{"compound": "antimony telluride", "system": "PKA on the Te sublattice, tetradymite structure, bonded to 3 Sb, 140-atom cell at 0 K, at r2SCAN+rVV10's lattice, kicked about 3° off the line of one of its bonds, away from that neighbour, 86° from pointing at a bonded neighbour, 122° from the c axis, on a line that passes 1.2 Å from the Te atom 3.7 Å ahead, one trajectory after a recoil of 11.9 eV", "method": "r²SCAN molecular dynamics", "kinetic energy of the primary knock-on atom at 78.66 fs [eV]": 2.40, "kinetic energy of the primary knock-on atom at 121.04 fs [eV]": 0.74, "kinetic energy of the primary knock-on atom at 180.47 fs [eV]": 0.31, "kinetic energy of the primary knock-on atom at 262.97 fs [eV]": 0.14, "kinetic energy of the primary knock-on atom at 397.97 fs [eV]": 0.21, "kinetic energy of the primary knock-on atom at 592.97 fs [eV]": 0.19}
{"compound": "GaInAs2", "system": "PKA on the Ga sublattice, CuAu-ordered zinc blende structure, bonded to 4 As, 144-atom cell at 0 K, kicked along [0.33 -1 -0.5], 25° from pointing at a bonded neighbour, on a line that passes 1.0 Å from the As atom 2.3 Å ahead, one trajectory after a recoil of 11.9 eV", "method": "r²SCAN molecular dynamics", "kinetic energy of the primary knock-on atom at 6.96 fs [eV]": 11.04, "kinetic energy of the primary knock-on atom at 8.99 fs [eV]": 10.37, "kinetic energy of the primary knock-on atom at 13.29 fs [eV]": 8.26, "kinetic energy of the primary knock-on atom at 18.23 fs [eV]": 5.43, "kinetic energy of the primary knock-on atom at 27.94 fs [eV]": 3.45, "kinetic energy of the primary knock-on atom at 40.45 fs [eV]": 2.87}
{"compound": "GaSb", "space_group": "F-43m", "system": "recoiling Ga atom, bonded to 4 Sb, 144-atom cell at 0 K, kicked along [-1 1 0.2], 43° from pointing at a bonded neighbour, on a line that passes 0.6 Å from the Ga atom 4.3 Å ahead, one trajectory after a recoil of 7.57 eV", "method": "r²SCAN molecular dynamics", "kinetic energy of the primary knock-on atom at 650.42 fs [eV]": 0.06}
{"compound": "molybdenum disulfide", "system": "PKA on the S sublattice, 2H polytype, bonded to 3 Mo, 150-atom cell at 0 K, at r2SCAN+rVV10's lattice, kicked about 3° off [0001], 47° from pointing at a bonded neighbour, on a line that passes 0.2 Å from the S atom 3.1 Å ahead, one trajectory after a recoil of 32.6 eV", "method": "r²SCAN molecular dynamics", "kinetic energy of the primary knock-on atom at 4.06 fs [eV]": 29.57, "kinetic energy of the primary knock-on atom at 5.77 fs [eV]": 26.56, "kinetic energy of the primary knock-on atom at 8.54 fs [eV]": 21.06, "kinetic energy of the primary knock-on atom at 11.67 fs [eV]": 15.78, "kinetic energy of the primary knock-on atom at 18.96 fs [eV]": 1.91, "kinetic energy of the primary knock-on atom at 26.11 fs [eV]": 0.79}
{"compound": "hafnium oxide", "system": "PKA on the O sublattice, monoclinic baddeleyite structure, axes a < b < c, β = 99°, bonded to 3 Hf, 192-atom cell at 0 K, kicked about 3° off [100], 34° from pointing at a bonded neighbour, on a line that passes 1.1 Å from the O atom 2.8 Å ahead, one trajectory after a recoil of 27.1 eV", "method": "r²SCAN molecular dynamics", "kinetic energy of the primary knock-on atom at 2.49 fs [eV]": 24.97, "kinetic energy of the primary knock-on atom at 3.74 fs [eV]": 21.99, "kinetic energy of the primary knock-on atom at 5.69 fs [eV]": 16.45, "kinetic energy of the primary knock-on atom at 8.66 fs [eV]": 15.48, "kinetic energy of the primary knock-on atom at 12.74 fs [eV]": 15.21, "kinetic energy of the primary knock-on atom at 18.56 fs [eV]": 13.14}
{"compound": "tungsten diselenide", "system": "PKA on the W sublattice, 2H polytype, bonded to 6 Se, 150-atom cell at 0 K, at r2SCAN+rVV10's lattice, kicked along [0.69 0.31 -1 -0.51], 31° from pointing at a bonded neighbour, on a line that passes 1.3 Å from the Se atom 2.2 Å ahead, one trajectory after a recoil of 27.1 eV", "method": "r²SCAN molecular dynamics", "kinetic energy of the primary knock-on atom at 96.69 fs [eV]": 3.62, "kinetic energy of the primary knock-on atom at 139.27 fs [eV]": 2.54, "kinetic energy of the primary knock-on atom at 209.97 fs [eV]": 0.77, "kinetic energy of the primary knock-on atom at 315.87 fs [eV]": 0.86, "kinetic energy of the primary knock-on atom at 476.4 fs [eV]": 0.16, "kinetic energy of the primary knock-on atom at 707.81 fs [eV]": 0.44}
{"compound": "IGZO", "system": "PKA on the O sublattice, layered, Ga/Zn-ordered structure, axes b < a < c, bonded to 3 In and 1 Zn, 182-atom cell at 0 K, kicked about 3° off [001], 60° from pointing at a bonded neighbour, on a line that passes 1.7 Å from the Zn atom 4.1 Å ahead, one trajectory after a recoil of 14.3 eV", "method": "r²SCAN molecular dynamics", "remark": "may be off, as a trajectory didn't conserve energy well", "kinetic energy of the primary knock-on atom at 2.57 fs [eV]": 13.56, "kinetic energy of the primary knock-on atom at 4.29 fs [eV]": 12.51, "kinetic energy of the primary knock-on atom at 6.03 fs [eV]": 11.29, "kinetic energy of the primary knock-on atom at 8.78 fs [eV]": 9.43, "kinetic energy of the primary knock-on atom at 12.82 fs [eV]": 7.21, "kinetic energy of the primary knock-on atom at 18.65 fs [eV]": 4.78}
{"compound": "silica", "system": "PKA on the Si sublattice, α-quartz structure, bonded to 4 O, 180-atom cell at 0 K, kicked about 3° off [0001], 42° from pointing at a bonded neighbour, on a line that passes 0.9 Å from the O atom 4.3 Å ahead, one trajectory after a recoil of 46.9 eV", "method": "r²SCAN molecular dynamics", "kinetic energy of the primary knock-on atom at 36.71 fs [eV]": 6.55, "kinetic energy of the primary knock-on atom at 55.16 fs [eV]": 4.13, "kinetic energy of the primary knock-on atom at 82.89 fs [eV]": 0.93, "kinetic energy of the primary knock-on atom at 124.14 fs [eV]": 0.15, "kinetic energy of the primary knock-on atom at 184.8 fs [eV]": 0.25, "kinetic energy of the primary knock-on atom at 275.71 fs [eV]": 0.40}
{"compound": "boron nitride", "space_group": "F-43m, No. 216", "system": "PKA on the N sublattice, bonded to 4 B, 184-atom cell at 0 K, kicked along [0.75 0.4 1], 54° from pointing at a bonded neighbour, on a line that passes 0.9 Å from the N atom 2.4 Å ahead, one trajectory after a recoil of 32.6 eV", "method": "r²SCAN molecular dynamics", "kinetic energy of the primary knock-on atom at 2.66 fs [eV]": 28.08, "kinetic energy of the primary knock-on atom at 3.74 fs [eV]": 24.73, "kinetic energy of the primary knock-on atom at 5.46 fs [eV]": 19.30, "kinetic energy of the primary knock-on atom at 8.05 fs [eV]": 12.25, "kinetic energy of the primary knock-on atom at 12.15 fs [eV]": 6.60, "kinetic energy of the primary knock-on atom at 17.72 fs [eV]": 3.37}